Simulation summary

BaCuO2 in Cmcm | DFT (r2SCAN) | c-axis electron effective mass: 4.0 mₑ | effective mass of electrons along the crystallographic b axis: 6.4 mₑ | electron effective mass along a: 8.8 mₑ
monoclinic Na<sub>2</sub>CaCeSe<sub>4</sub> in P2/m, monoclinic | r2SCAN+rVV10 | effective mass of electrons along the crystallographic b axis: 12 mₑ
trigonal Ba<sub>2</sub>CdZnO<sub>2</sub>Te<sub>2</sub> in P3m1, trigonal | r2SCAN+rVV10 | in-plane (ab) electron effective mass: 0.18 mₑ | c-axis electron effective mass: 0.41 mₑ
orthorhombic Rb<sub>3</sub>GaP<sub>2</sub> in Ibam, orthorhombic | r2SCAN+rVV10 | electron effective mass along a: 0.17 mₑ | effective mass of electrons along the crystallographic b axis: 0.22 mₑ | c-axis electron effective mass: 0.25 mₑ
orthorhombic SrCa<sub>2</sub>ZnSe<sub>4</sub> in Cmcm, orthorhombic | r2SCAN+rVV10 | electron effective mass along a: 0.20 mₑ | effective mass of electrons along the crystallographic b axis: 0.79 mₑ | c-axis electron effective mass: 0.87 mₑ
monoclinic SrSn(PO<sub>4</sub>)<sub>2</sub> in C2/c, monoclinic | DFT (r2SCAN) | effective mass of electrons along the crystallographic b axis: 0.52 mₑ | conduction-band effective mass at 12° from the normal to the (001) plane: 0.77 mₑ | electron effective mass in a direction tilted 12 degrees from the a axis: 0.83 mₑ
SnGeSe2 in Pmn21 | r2SCAN+rVV10 | c-axis electron effective mass: 0.24 mₑ | electron effective mass along a: 0.38 mₑ | effective mass of electrons along the crystallographic b axis: 0.47 mₑ
Tl3Ho2TmSe6 in #12 | r2SCAN+rVV10 | conduction-band effective mass at 3° from the normal to the (001) plane: 0.81 mₑ | electron mass transverse to that direction: 0.82 mₑ
Cs2ZrI4Cl2 in C2/m | r2SCAN+rVV10 | effective mass of electrons along the crystallographic b axis: 0.73 mₑ | electron effective mass at 14° from [10−1]: 16 mₑ
triclinic Bi<sub>4</sub>V<sub>2</sub>O<sub>11</sub> in P-1, triclinic | DFT (r2SCAN) | electron effective mass at 16° from the normal to the bc plane: 1.1 mₑ | electron effective mass at 9° from [01−1]: 1.4 mₑ | electron effective mass at 20° from [111]: 1.5 mₑ
Rb(NH3)2Br in C2/c | r2SCAN+rVV10 | electron effective mass in a direction tilted 12 degrees from the a axis: 0.40 mₑ | effective mass of electrons along the crystallographic b axis: 0.41 mₑ | conduction-band effective mass at 12° from the normal to the (001) plane: 0.43 mₑ
triclinic Li<sub>6</sub>Ti<sub>2</sub>O<sub>7</sub> in P-1, triclinic | DFT (r2SCAN) | electron effective mass at 5° from the normal to the ac plane: 1.6 mₑ | electron effective mass in a direction tilted 5 degrees from the a axis: 3.1 mₑ | conduction-band effective mass at 3° from the normal to the (001) plane: 32 mₑ